First-principles data

formula, space group, system, functional, energy released on H2O uptake [eV per molecule], first-step gravimetric H2O capacity [%], energy released on O2 uptake [eV per molecule], first-step gravimetric O2 capacity [%]
Zn2Pt2ScBa3O3, No. 129, species: H2O O2, DFT (r2SCAN), 3.88, 1.0, 9.51, 1.1